DFT results

crystal; space group; theory; remark; formation energy [eV/atom]
PbSbS2Br; C2/m; DFT (PBE); doubtful: it includes the strain energy of another functional's geometry; -0.51
In2GaAs2Sb; I4mm; PW91; doubtful: it includes the strain energy of another functional's geometry; 0.03